First-principles data

When the nitrogen-vacancy (NV) center (N<sub>C</sub>–V<sub>C</sub>) in cubic diamond (carbon) (charge 0, spin 1/2, about Cs symmetry, nucleus: C with 4 C at 1.54 to 1.57 Å, 4.4 Å from the atom with the most spin, mean of 2 alike) is calculated with PBEsol on HSE06 geometries (remark: may be spin-contaminated), the ¹³C isotropic hyperfine parameter a<sub>iso</sub> is -12.8 MHz, the anisotropic ¹³C HFC A<sub>aniso</sub> (A∥ = A<sub>iso</sub> + 2A_aniso) is -2.20 MHz and the integrated spin magnetization in the atom's Voronoi volume is -0.018 electrons.